First-principles data

Q: What does LC-ωPBE-D3(BJ)/SMD//B3LYP-D4 give for the aqueous cleavage of the B-O bond of [BF2(OH)-OH]⁻ by HF (3 further explicit waters, etchant at 1 mol/L, an alternative to the lowest path found, direct path with no adduct) (remark: this method missed its lab check)?
A: The free energy of activation ΔG_act (25 °C, max. rise from reactants or any prior minimum) is 79.9 kJ/mol.

Task: estimate the rev-vdW-DF2//r2SCAN+rVV10 result for SiMe3Cl adsorbed on fluorinated bixbyite In2O3(111), with 3.4 bridging F per nm² (coverage 0.56 per nm², reacted: split into SiC3H9F (with F from the surface, unbound) and Cl (on In), 1 Si-Cl bond opened) (remark: not checked against measurements; other products may be lower).
Answer: energy of reactive adsorption from the gas phase, negative for exothermic adsorption -1.71 eV

Task: estimate the hybrid DFT (HSE06) result for wurtzite-type GaN with scandium on 16.7% of the cation sites, filling adjoining basal planes sequentially (unstrained Ga40Sc8N48 supercell) (remark: the same calculation in r2SCAN+rVV10 missed its lab check).
Answer: electronic dielectric constant in the basal plane 5.29 and ε∞,∥ 5.33

Task: estimate the scalar-relativistic r2SCAN result for the isolated neutral Cl–Ge diatomic system (lowest-lying electronic state obtained).
Answer: E(HOMO) at a distance of 1.1 Å -2.53 eV, E(HOMO) at a distance of 1.2 Å -2.62 eV, E(HOMO) at a distance of 1.3 Å -2.75 eV, E(HOMO) at a distance of 1.4 Å -2.90 eV, E(HOMO) at a distance of 1.5 Å -3.08 eV and E(HOMO) at a distance of 1.6 Å -3.27 eV

Q: What does optB88-vdW//r2SCAN+rVV10 give for the reaction O-H* + Ru(C6H6)(chd) → O-Ru(C6H6)(chd·H)* (Ru(C6H6)(chd) = (benzene)(1,3-cyclohexadiene)ruthenium) on Cu2O(100) model of the Cu native oxide, with 5.6 bridging OH sites per nm² (A = 1.43 nm² per cell) (remark: r2SCAN+rVV10 missed its lab check on barriers; a lower path may exist)?
A: The transition-state energy relative to the adsorbed state is 1.31 eV and the ΔE‡ relative to the separated reactants is 0.34 eV.

Q: What does DFT (PBEsol) give for Ni substituting for Al at the coincidence interface of NiAl(110) with Si-terminated 3C-SiC(111) (one antisite atom per 1.16 nm², matched at 10:14 surface cells, rotated by 10.9°, SiC strained by 1.4% and -0.6%) (remark: the same calculation in r2SCAN missed its lab check; an idealized interface, with no sites tried inside the SiC; includes a transfer of charge that parted faces wouldn't have)?
A: The ΔW_sep per antisite (Rice–Wang), antisite on the SiC fracture surface, negative if embrittling is 2.03 eV.

Task: estimate the r2SCAN+rVV10 result for a shorted capacitor of tetragonal (P4mm) PbTiO3 (001) between Pt(001) electrodes (25 cation planes thick, ending in TiO2, fcc Pt strained to fit the film, abrupt single-domain model, planes counted from the interface that the polarization points away from) (remark: not checked against measurements).
Answer: layer-resolved out-of-plane cation–anion polar shift (cation layer 19) 0.33 Å, layer-resolved out-of-plane cation–anion polar shift (cation layer 20) 0.45 Å, layer-resolved out-of-plane cation–anion polar shift (cation layer 21) 0.33 Å, layer-resolved out-of-plane cation–anion polar shift (cation layer 22) 0.45 Å, layer-resolved out-of-plane cation–anion polar shift (cation layer 23) 0.33 Å and layer-resolved out-of-plane cation–anion polar shift (cation layer 24) 0.41 Å

Task: estimate the LAK + Landauer transport result for the (114)[1-10] symmetric tilt grain boundary in C11b WSi2 (remark: the same calculation in r2SCAN missed its lab check on pure metals' clean boundaries; sensitive to the cell, as the crystal has few channels).
Answer: Sharvin-corrected specific resistance 7.64 fΩ m², mean electron reflectivity 52.8 % and conductance per area from the Landauer formula 0.06910 ×10¹⁵ S/m²

Task: estimate the ωB97M-V//ωB97X-D3(BJ) result for the gas-phase ion-pair formation e⁻ + SeCl(OEt) → SeCl⁻ + OEt⁺ (rearranged) + e⁻ (remark: not checked against measurements).
Answer: Eth (thermochemical, 0 K) 6.14 eV

Q: What does CCSD(T)//ωB97X-D3(BJ) give for gaseous BF2(NH2) (name: aminodifluoroborane) (remark: not checked against measurements)?
A: The IE_ad is 10.96 eV.

Task: estimate the DFT (r2SCAN) result for Ga on Zn's site next to Sn on Zn's site in wurtzite ZnO in P63mc (charge +1) (remark: such values missed their lab check, which had only other elements).
Answer: Zn 2p binding-energy shift from the defect-free crystal in the initial-state approximation (average of 2 atoms 2.9 Å from the defect center) 0.73 eV, initial-state ΔBE(Zn 2p) vs. defect-free crystal (single atom at r = 3.8 Å from defect center) 0.38 eV, Zn 2p binding-energy shift from the defect-free crystal in the initial-state approximation (average of 3 atoms 4.3 Å from the defect center) 0.52 eV, initial-state ΔBE(Zn 2p) vs. defect-free crystal (single atom at r = 4.4 Å from defect center) 0.50 eV and Zn 2p binding-energy shift from the defect-free crystal in the initial-state approximation (average of 2 atoms 4.6 Å from the defect center) 0.43 eV

Task: estimate the DFT (r2SCAN) result for gadolinium-doped wurtzite AlN (8.33% of cation sites) ((0001) layer under equibiaxial strain of +2%, one Al44Gd4N48 special quasi-random cell, domain-wall-free polarity inversion through the h-BN-like layered structure).
Answer: Ps = ΔP/2 along the c axis 117.6 μC/cm2